DFT results

Formula & Space group & Functional & Result \\
\hline
Ni3Cu2Ge & Cmmm & DFT-r2SCAN & elastic Debye temperature 422.1 K \\
In$_{5}$GaAs$_{2}$Sb$_{4}$ & C2 & PET-OMAD-S (machine-learned potential) & elastic Debye temperature 204.8 K \\
Mg3BeSTe3 & R3m & DFT-PBEsol & elastic Debye temperature 235.4 K \\
AlWCN & P3m1 & DFT-PBEsol & elastic Debye temperature 421.1 K \\
Ag$_{4}$I$_{3}$Cl & Pm$\bar{3}$m & DFT-PBEsol & elastic Debye temperature 157.6 K \\
CGe$_{3}$ & P$\bar{4}$m2 & DFT-PBEsol & elastic Debye temperature 433.0 K \\
Sc4Sb3Se & Cmmm & DFT-HSE06 & elastic Debye temperature 335.1 K \\
In$_{2}$Al$_{3}$As$_{4}$Sb & R3m & DFT-PBEsol & elastic Debye temperature 289.4 K \\
Ba$_{3}$In$_{2}$As$_{4}$ & C2/c & MACE-MPA-0+D3(BJ) (machine-learned potential) & elastic Debye temperature 204.8 K \\
HfSiC$_{2}$ & Cm & DFT-PBEsol & elastic Debye temperature 304.8 K \\
In$_{3}$GaSb$_{4}$ & Amm2 & DFT-PBEsol & elastic Debye temperature 202.0 K \\
Ca$_{3}$Mg$_{2}$Cu$_{2}$P$_{4}$ & P$\bar{3}$m1 & DFT-r2SCAN & elastic Debye temperature 485.9 K \\
Ir2CuNiAl4 & C222 & DFT-PBEsol & elastic Debye temperature 441.7 K \\
Mg$_{3}$S$_{2}$Se & Immm & DFT-PBEsol & elastic Debye temperature 493.5 K \\
NbCu2Ag & P4/mmm & DFT-PBEsol & elastic Debye temperature 311.2 K \\
K$_{2}$LiBi & Cmcm & MACE-MPA-0 (machine-learned potential) & elastic Debye temperature 141.3 K \\
ScInN$_{2}$ & R$\bar{3}$m & DFT-PBEsol & elastic Debye temperature 593.7 K \\
CsMg$_{2}$Cl$_{5}$ & C2 & DFT-PBEsol & elastic Debye temperature 119.4 K \\
In$_{2}$CS & P$\bar{4}$m2 & DFT-PBEsol & elastic Debye temperature 314.3 K \\
Ta$_{3}$Ge$_{4}$Si$_{2}$ & C222 & DFT-PBEsol & elastic Debye temperature 456.5 K \\
KNa4CuO2Se & P4/mmm & DFT-PBEsol & elastic Debye temperature 302.1 K \\
Ga$_{2}$S$_{2}$Se & Imm2 & DFT-r2SCAN & elastic Debye temperature 263.2 K \\
Sc$_{3}$TiIn$_{4}$ & I4/mmm & DFT-PBEsol & elastic Debye temperature 335.5 K \\
Y2CuGa & P4/mmm & DFT-PBEsol & elastic Debye temperature 298.2 K \\
SrCa$_{2}$N$_{2}$ & P$\bar{3}$m1 & DFT-PBEsol & elastic Debye temperature 368.6 K \\
Bi3O4Br & P4/mmm & DFT-PBEsol & elastic Debye temperature 250.4 K \\
Ti$_{2}$PdZn & I4/mmm & DFT-PBEsol & elastic Debye temperature 314.3 K \\
WCu$_{3}$Al$_{4}$ & Cmmm & DFT-PBEsol & elastic Debye temperature 421.8 K \\
HfTiMo$_{2}$N$_{4}$ & P2/m & DFT-PBEsol & elastic Debye temperature 710.2 K \\
Cu$_{2}$AgVTe$_{4}$ & P$\bar{4}$2m & DFT-PBEsol & elastic Debye temperature 175.4 K; hole mass (harmonic mean over directions) 0.397 m_e \\
Ti2NbSb & P4/mmm & DFT-PBEsol & elastic Debye temperature 402.2 K \\
Pb$_{4}$SeS$_{2}$Te & C2/m & DFT (LDA) & elastic Debye temperature 220.3 K \\